Computed values

1. monoclinic ordered Sb2Te0.75Se2.25 in Pm, No. 6, -1% uniaxial strain parallel to [010]: PBE+D3(BJ) a 11.45 angstrom, cell length b 4.011 angstrom, unit-cell parameter c 11.99 angstrom, calculated density 6.231 g/cm3, average distance from each atom to its closest neighbor 2.724 angstrom, d_min(Te–first shell) 2.938 angstrom
2. δ-TaN in Fm-3m, No. 225: rSCAN (remark: doubtful: it includes the strain energy of another functional's geometry) formation energy from the elements -1.0 eV atom⁻¹ [experiment: TaN (phase not stated): formation enthalpy = -252.4 kJ/mol (298 K)]
3. Ge4N4OS in Cm: LDA d_min(O–first shell) 1.758 angstrom, largest O–ligand distance in the first coordination shell 1.758 angstrom
4. orthorhombic CdCsF2I in Pmmm, No. 47, +1% (001) biaxial strain: PBEsol average electron effective mass 0.35 m_e
5. Cd3MgS3Se in R3m: r2SCAN formation energy from the elements -1.0 eV atom⁻¹
6. NiBr2, 2D sheet, ΔL/L0 = +2% along the in-plane direction orthogonal to a shortest lattice vector, other dimensions clamped: PBEsol E_vac − E_VBM 5.8 eV
7. monoclinic AlGaIn2O6 in Cm, No. 8, +1.5% uniaxial strain parallel to [010]: LDA largest O–ligand distance in the first coordination shell 2.172 angstrom, mean ε_trans -0.222 %
8. hexagonal SnMgNa2 in P6_3/mmc, No. 194, -3% (0001) biaxial strain: PET-OMat-S (machine-learned potential) (remark: without LO-TO splitting) top zone-centre optical mode 258 cm^-1
9. Ti4CoAl7 in Imm2: PBE a 3.885 angstrom, cell length b 3.916 angstrom, unit-cell parameter c 24.25 angstrom, calculated density 3.955 g/cm3, average distance from each atom to its closest neighbor 2.715 angstrom
10. orthorhombic Pd5Co4Fe3 in Pmmm, No. 47: PBE average volume per atom 13 Å3/atom
11. Sn2HgSeTe2 in P-3m1: PET-OMAD-S (machine-learned potential) (remark: without LO-TO splitting) top zone-centre optical mode 125 cm^-1
12. orthorhombic CrO3 in Ama2, No. 40, -2.4% (001) biaxial strain: PBE+D3(BJ) (remark: doubtful) hole effective mass (harmonic mean over directions) 2.592 m_e